Simulation summary

With PBEsol on r2SCAN geometries, we obtain for an extra Ge atom in organosilicate glass (SiCOH) with one methyl group to each Si (charge +2, Fermi level at mid-gap, mean over cells' lowest sites) (remark: not checked against measurements; the glass is a bond-switching model) a dissolution energy relative to bulk Ge of 4.57 eV and a dissolution energy with respect to a free Ge atom of 0.42 eV.

With transition-state theory on rev-vdW-DF2//r2SCAN+rVV10, we obtain for the reaction Si-H* + AlMe3 → Si-AlMe2* + CH4 (ligand exchange on a hydrogen-ended surface) on H-terminated Si(110) (one H per surface Si atom) (1.25 nm² cell) (remark: not checked against measurements) a lg(k/s⁻¹) for passage over the barrier from the adsorbed state at 300 °C of 3.6 and a lg(k/s⁻¹) for passage over the barrier from the adsorbed state at 400 °C of 5.0.

With r²SCAN, we obtain for an O vacancy near the interface of amorphous SiO2 on amorphous InGaZnO4 (0.7 Å into the amorphous InGaZnO4 from interface 2) (remark: one site in one model; one charge is only metastable; includes a wider rearrangement of the stack; an unsure charge correction; a lower structure may be missing; the same calculation in HSE06 missed its lab check) a defect level (+2/+1) above EV of a-InGaZnO4 of 4.00 eV.

Calculations on an O atom (neighbours Zn at 1.97 Å (which has 4 O), Zn at 2.04 Å (4 O), Zn at 2.04 Å (4 O), In at 2.26 Å (5 O); 2.97 Å from the defect) at an O vacancy with one H 2.4 Å away (charge 0; as H on metal; the missing O was bonded to 2 In and 1 Zn; the metals nearest to the vacant site are In at 1.8 Å, Zn at 1.8 Å, In at 2.4 Å, In at 3.1 Å and Zn at 3.7 Å) in amorphous oxide of In and Zn in the atomic ratio 1:2 with LAK on r2SCAN geometries (remark: a learned potential made the glass; this form is never the stable one in HSE06) yield a s-orbital spin population in the atom's PAW sphere of 0.005 electrons and an α minus β p-electron population in the atom's PAW sphere of 0.076 electrons.

With HISS, we obtain for the H_O centre in a-In2O3 computed in 150-atom cells (remark: a learned potential made the glass; not checked against measurements; leaves out levels buried in the valence band; some of its traps are shallow in r2SCAN, and may ionise in a larger cell) an inter-site standard deviation of the occupied defect-state Kohn-Sham eigenvalue, charge -1 of 0.31 eV.

With r2SCAN with semicore states, we obtain for a Zn atom (bonded to 5 O at 1.95 to 2.22 Å) in a-InGaZnO (In:Ga:Zn = 1:4:1) (defect-free, quenched sample 4) (remark: such values missed their lab check; a learned potential made the glass) a ⁶⁷Zn C_Q of 21.3 MHz.

With PBEsol on HSE06 geometries, we obtain for interstitial Ir (Ir_{i}) in wurtzite GaN [#186] (charge +2, spin 1/2, about Cs symmetry, nucleus: Ga with 4 N at 1.89 to 2.12 Å and 1 Ir at 2.54 Å, 2.54 Å from the atom with the most spin) (remark: this charge is never the stable one; the isotropic part lacks core polarization) a ⁶⁹Ga isotropic hyperfine coupling of -30.6 MHz and an axial hyperfine coupling constant b of ⁶⁹Ga (with A∥ = a + 2b) of 2.86 MHz.

Calculations on the band of the O-H stretch of hydrogen-bonded OH bonded to two Al (the higher in wavenumber of 2 such; one mode per cell) at the reacting site after the step O-H* + O-HfCl3* → (O)2HfCl2* + HCl (earlier: HfCl4 binds at O-H and loses Cl as HCl) on OH-terminated α-Al2O3(0001) with 15.3 bridging OH nm⁻² (1.4 nm² cell) with r2SCAN+rVV10 (remark: the product may have lower forms) yield a mean bond length ⟨r⟩ of the stretching bonds of 0.969 Å, a Cartesian interatomic force constant along the bond of 45.6 eV/Å² and a H···O H-bond distance of 2.12 Å.

Calculations on an Y substitutional on Hf next to a C substitutional on O (Y_{Hf}–C_{O}) in polar orthorhombic HfO2 [#29] (charge 0, spin 1/2, on the O site with 4 Hf at a mean 2.18 Å, about C1 symmetry, nucleus: Hf with 6 O at 2.03 to 2.23 Å and 1 C at 2.21 Å, 2.21 Å from the atom with the most spin) with r2SCAN on HSE06 geometries (remark: the electron may be partly the host's own; the isotropic part lacks core polarization) yield an isotropic hyperfine coupling constant of ¹⁷⁷Hf of -13.4 MHz and a dipolar ¹⁷⁷Hf hyperfine coupling constant T (A∥ = a_iso + 2T) of 0.58 MHz.

Calculations on the reaction of H3PO4 with Si(OH)2-O in the Si(OH)2O(SiH2O)4 ring (cluster model of SiO2) in aqueous solution, breaking the Si-O bond (3 further explicit waters, etchant at 1 mol/L, associative path) with ωB97M-V/SMD//B3LYP-D4 (remark: this method missed its lab check) yield an electronic energy of INT1 (adduct) relative to the isolated reactants of -27.3 kJ/mol.

With r2SCAN+rVV10, we obtain for Ga(CH3)3 adsorbed on the clean GaSb(110) surface (coverage 0.63 per nm², intact) (remark: at best metastable, as a reacted form is lower in r2SCAN+rVV10) a shortest adsorbate–surface Ga–Sb distance of 2.86 Å and a largest-magnitude change in Ga-C bond length on adsorption (signed) of 0.087 Å.

Calculations on interstitial N in the subsurface of Sc-terminated ScSi(010) (axes c < a < b, the most weakly bound atom of an adsorbed layer of 5.2 N atoms/nm² (3 per cell), with the others left on the surface, most stable site up to 2.15 Å deep) with rev-vdW-DF2 yield a lowest of the three vibrational frequencies of N (host atoms fixed) of 355 1/cm, a middle of the three vibrational frequencies of N (host atoms fixed) of 481 1/cm and a highest of the three vibrational frequencies of N (host atoms fixed) of 749 1/cm.

With rev-vdW-DF2, we obtain for Al/Ru-terminated RuAl(110) with adsorbed AlH2Cl a shortest Al-Ru distance (adsorbate Al, surface Ru) of 2.44 Å, a shortest adsorbate-surface Al-Al bond length of 2.90 Å, a shortest H-Ru distance (adsorbate H, surface Ru) of 1.66 Å, a d(Al–Cl) in the adsorbate of 2.10 Å and a d(Al–H) in the adsorbate of 2.00 Å.

Calculations on the reaction Si-O + HCl → Si-Cl + H-O of one molecule with one Si-O bond in low-density non-crystalline SiO2 (mean over 3 typical bonds) with PBE0-D3(BJ) on r2SCAN+rVV10 geometries (remark: the same calculation in r2SCAN+rVV10 missed its lab check on reaction energies; the glass is a bond-switching model) yield an energy of reaction from the separated gas molecule and glass, negative when energetically favored of 0.92 eV.

Calculations on CCCH2CH2C(O)O* → CCCH2CHC(O)O* + H* on Ir(100) with harmonic transition-state theory on RPBE//rev-vdW-DF2 yield a log10 k_fwd (s⁻¹) at 200 °C of -0.2, a log10 k_fwd (s⁻¹) at 300 °C of 2.0, a log10 k_fwd (s⁻¹) at 400 °C of 3.6 and a log₁₀(k_−1/s⁻¹), reverse step, per site with θ = 1 for each reacting adsorbate, T = 300 °C of 5.1.

Calculations on a W substitutional on In next to a Sn substitutional on In (W_{In}–Sn_{In}) in monoclinic InGaZnO4 [#10] (with its cations ordered, on the In site with 6 O neighbours at a mean 2.19 Å and the In site with 6 O neighbours at a mean 2.19 Å, net spin 1 μB at charge +3 and 2 μB at charge +2, in a metastable form at charge +2) with HSE (remark: the pair isn't bound at some charges) yield a charge-state transition level (+3/+2) referenced to the VBM of 2.40 eV and a charge-state transition level (+3/+2) under the CBM of 0.62 eV.

Calculations on the recoil ejection of Sr from the surface of bare tetragonal SrTiO3(001), TiO2-ended (kick along the outward normal to the Sr atom, which has 12 Sr-O bonds to the surface and lies 1.85 Å below the highest atom, 1.21 nm² cell at 0 K) with r²SCAN yield a ⟨d(Sr-O)⟩ to the surface before the kick of 2.76 Å, a q_Bader of the kicked Sr (before the kick) of 1.62 e and an average Bader charge on the bonded O neighbours prior to recoil of -1.25 e.

With HSE, we obtain for an Y substitutional on Zr next to an Al substitutional on Si (Y_{Zr}–Al_{Si}) in zircon (ZrSiO4) (charge -1, spin 1/2, about Cs symmetry, nucleus: Y with 8 O at 2.18 to 2.41 Å, part of the defect, 2.3 Å from the atom with the most spin) a spin density integrated over the atom's Voronoi cell of -0.004 electrons, a s-orbital spin population in the atom's PAW sphere of -0.001 electrons, a net p-electron spin within the atom's projector augmented-wave sphere of -0.004 electrons and an integrated d spin density inside the atomic PAW sphere of -0.005 electrons.

With r2SCAN + T-matrix and Boltzmann transport, we obtain for Bi on Si's site in β-Si3N4 [P63/m] (charge -1, Bi relaxed off the site, like an interstitial beside a vacancy, no free-carrier scattering, 1e20 defects/cm³, averaged over directions) (remark: this method missed its lab check on dopants that give free carriers; the defect's scattering is probably a little low; this method makes the pure crystal's conductivity far too high) a thermal conductivity (lattice part, 200 K) of 60.8 W/(m·K), a thermal conductivity (lattice part, 400 K) of 44.0 W/(m·K) and a thermal conductivity (lattice part, 600 K) of 35.0 W/(m·K).

Calculations on InN (space group P6_3mc) doped with 4.5×10²⁰ cm⁻³ of C replacing 1.39% of the In atoms (periodic array of neutral dopants, at the undoped r2SCAN lattice, site symmetry m, no spin-orbit coupling) with TASK on r2SCAN geometries (remark: the same calculation in HSE06 missed its lab check) yield an EF relative to the VB edge of 1.712 eV, a doping-induced increase in optical bandgap of 1.233 eV, a m*_opt (electrons) of 0.317 m_e and an ωp (unscreened) of 1.39 eV.

Calculations on a perovskite superlattice with BaTiO3 and CaTiO3 layered parallel to the (111) plane (3 and 1 cation planes in turn, stress-free, space group P1) with r2SCAN+rVV10 (remark: not checked against measurements) yield a largest deviation of O from its ideal lattice site of 0.12 Å.

With GGA-PBEsol, we obtain for polar orthorhombic (Pca21) HfO2 with Gd on 6.25% of the cation sites and compensating vacancies on 1.56% of the O sites ((001) film at +2% biaxial strain, one quasi-random Hf30Gd2O63 cell, uniform polarization reversal with oxygen crossing the cation planes, through Pbcm) (remark: not checked against measurements) a transition-state energy for polarization switching, relative to the initial polar state of 165.2 meV per formula unit, a ΔE(reversed − initial), same dopant site occupancy of 4.3 meV per formula unit and a c-axis spontaneous polarization, half the polarization change on switching of 69.3 μC/cm².

Calculations on an Os substitutional on Ga (Os_{Ga}) in cubic GaAs (in its lowest form at each charge) with DD-r2SCAN yield a lowest principal elastic dipole moment at charge 0 (positive sign: defect expands the lattice) of -3.1 eV, an intermediate principal elastic dipole component, charge 0 (sign convention: positive = expansive) of -2.9 eV and a highest principal component of the elastic dipole tensor, P_max (charge state 0, positive for expansion of the host) of 2.9 eV.

With ωB97M-V/SMD//B3LYP-D4, we obtain for HF attack in aqueous solution that breaks the Si–Si bond of the silicon model compound SiH3-SiH3 (6 further explicit waters, etchant at 1 mol/L, associative path) (remark: this method missed its lab check) an Eel(reactant complex) − Eel(separated reactants) of -19.8 kJ/mol, an electronic energy change from the separated reactants to the first transition state (forming the Si-F bond) of 21.1 kJ/mol, an Eel(adduct intermediate) − Eel(separated reactants) of 9.4 kJ/mol, a ΔE(TS2) relative to separated reactants, Si-Si bond cleavage with 2 H transfers of 55.0 kJ/mol and an electronic energy of the product complex relative to the isolated reactants of -108.8 kJ/mol.

With LC-ωPBE-D3(BJ)/SMD//B3LYP-D4, we obtain for the aqueous cleavage of the Si-O bond of SiF3-OSi(OH)3 (a cluster model of SiO2) by H3PO4 (no further explicit waters, etchant at 1 mol/L, associative path) (remark: this method missed its lab check) a Gibbs free energy of association of the separated reactants into the reactant complex at 25 °C of 9.9 kJ/mol, a G_rel of the 1st TS (forming Si–O bond, 25 °C, zero at separated reactants) of 17.8 kJ/mol, a ΔG for forming the first intermediate, an adduct, from the separate reactants at 25 °C of 8.0 kJ/mol, a G(INT2, adduct) − G(separated reactants) at 25 °C of 45.0 kJ/mol, a Gibbs free energy change from the isolated reactants to transition state 3 (silicon–oxygen bond scission) at 25 °C of 57.4 kJ/mol and a free energy of the product complex with respect to the isolated reactants at 25 °C of 35.1 kJ/mol.

With HISS + transition-state theory with r2SCAN prefactors, we obtain for chlorine interstitial (Cl_i) in amorphous Ga-Zn oxide with Ga:Zn = 5:1 (mean over sites) (remark: a learned potential made the glass; not checked against measurements; a lower hop is often missed; one hop doesn't show how mobile it is) a log₁₀ of the minimum-barrier Cl site-to-site hop rate (per s), charge -1, at 100 °C of -4.8, a log₁₀ of the minimum-barrier Cl site-to-site hop rate (per s), charge -1, at 250 °C of 0.4 and a log₁₀ of the minimum-barrier Cl site-to-site hop rate (per s), charge -1, at 400 °C of 3.3.

With r2SCAN ΔSCF, we obtain for an O atom (bonded to 2 Hf at 1.97 to 2.04 Å and 1 La at 2.41 Å; bonded to the added La; 2.7 Å into the monoclinic HfO2(001) from the electrode's outer plane) at La on Ti's site (0.5 Å outside the electrode's outer plane) in a stack of Ti3AlC(001)/m-HfO2(001)/Ti3AlC(001) stack (remark: atoms' shifts narrowly missed their lab check; one small model of the interface; atoms move off their sites; the stack's own moments are left out; the oxide's binding energies are probably too high) an O 1s CEBE (zero at EF, scale calibrated to one measured line) of 530.78 eV.

Calculations on Ga(CH3)2Cl + HCl → Ga(CH3)Cl2 + CH4 (gas-phase protonolysis) with r2SCAN-D4//ωB97X-D3(BJ) (remark: the same calculation in ωB97M-V missed its lab check on activation energies) yield an enthalpy of the singlet transition state relative to the separated reactants at 298 K of 17.2 kJ/mol.

Calculations on Zn on Hf's site near the interface of amorphous HfO2 on amorphous InGaZn4O7 (1.7 Å into the amorphous HfO2 from interface 1, at a site bonded to 7 O) with TASK (remark: one site in one model; shallow levels aren't counted; includes a wider rearrangement of the stack) yield an equilibrium trap charge state with EF at Ev of a-InGaZn4O7 of -1 e and an equilibrium charge state at EF = EC in a-InGaZn4O7 of -2 e.

With r2SCAN+rVV10, we obtain for CaTiO3 (perovskite, 8 f.u. cell, 1 Cd in place of Ca) (stress-free, space group Pm) (remark: not checked against measurements) an average Ca bond length of 2.455 Å, a length of the shortest bond to any calcium atom of 2.309 Å, an effective coordination number (ECoN) of Ca of 7.6, a largest deviation of Ca from its ideal lattice site of 0.28 Å, an average Cd bond length of 2.383 Å and a length of the shortest bond to any cadmium atom of 2.235 Å.

Calculations on the gas-phase ligand exchange Ta(N(CH3)2)5 + AlH(CH3)2 → TaH(N(CH3)2)4 + Al(N(CH3)2)(CH3)2 with transition-state theory with Eckart tunneling on r2SCAN-D4//ωB97X-D3(BJ) (remark: not checked against measurements; in ωB97M-V at 300 °C it's limited by collisions, so only an upper bound; overstated, as the saddle lies below the reactants) yield a log10(k∞/cm³ molecule⁻¹ s⁻¹) at 100 °C of -9.5, a log10(k∞/cm³ molecule⁻¹ s⁻¹) at 200 °C of -9.5, a log10(k∞/cm³ molecule⁻¹ s⁻¹) at 300 °C of -9.4 and a log10(k∞/cm³ molecule⁻¹ s⁻¹) at 400 °C of -9.4.

With r2SCAN+rVV10, we obtain for the etch step (*Ge)SiH(OH)2 + HF(g) → *GeH + SiHF(OH)2(g) (HF breaking the last Si-Ge back bond) on Ge(111), with one H on each top Ge atom (1.25 nm² cell) (remark: not checked against measurements) an adsorption energy of the pre-reaction complex (negative if exothermic) of -0.50 eV, a ΔE_rxn with reactants and products at infinite separation of -1.24 eV, a reaction energy before product desorption (relative to isolated reactants) of -1.42 eV and an energy required to desorb the volatile reaction product of 0.17 eV.